Simulation summary

CsAlSeS in Ama2, No. 40; r2SCAN meta-GGA; lattice constant a 5.950 Å; lattice constant b 12.80 Å; lattice constant c 7.673 Å; density 3.080 g/cm³; mean distance to the nearest neighbour 2.630 Å; shortest distance from Cs to its first shell of neighbours 3.615 Å
TiWSSe<sub>3</sub> in P3m1, No. 156; rVV10; bulk modulus 44 GPa